Calculated properties

compound & symmetry & method & remark & magnetic moment [Bohr magnetons per atom] \\
\hline
CdPd$_{5}$S & P4/mmm, No. 123 & r2SCAN & - & 0.00 \\
Co$_{2}$Si$_{2}$Y & P4/nmm, No. 129 & r2SCAN & - & 0.00 \\
AsGaGe$_{2}$Si$_{2}$ & P3m1, No. 156 & r2SCAN & - & 0.00 \\
CuTaO3 & R-3 & r2SCAN+U & - & 0.00 \\
Dy10Se11S3 & P2/m & r2SCAN+rVV10 & 4f moments left out & 0.00 \\
LuScSe$_{2}$Te$_{2}$ & C2/c, No. 15 & r2SCAN & - & 0.00 \\
B$_{4}$Ba$_{3}$Be$_{4}$O$_{21}$Si$_{4}$ & Pmn2$_{1}$, No. 31 & r2SCAN & - & 0.00 \\
Ba4Bi2Cd2O10(O2) & Pm & r2SCAN+rVV10 & - & 0.00 \\
AlGa$_{2}$P$_{3}$ & P3m1, No. 156 & r2SCAN & - & 0.00 \\
Be$_{13}$MgTe$_{14}$ & P3, No. 143 & r2SCAN & - & 0.00 \\
InMg$_{4}$ & I4/m, No. 87 & r2SCAN & - & 0.00 \\
AuBaCuO$_{4}$ & C2/m, No. 12 & HSE06+D3 & - & 0.00 \\
Br$_{2}$CsGaS & C2/m, No. 12 & HSE06 & - & 0.00 \\
As$_{2}$BaIn$_{2}$ & P6$_{3}$/mmc, No. 194 & HSE06+D3 & - & 0.00 \\
α-OSn & - & r2SCAN & - & 0.00 \\
Br$_{4}$K$_{6}$O$_{2}$ & R$\bar{3}$c, No. 167 & r2SCAN+rVV10 & - & 0.00 \\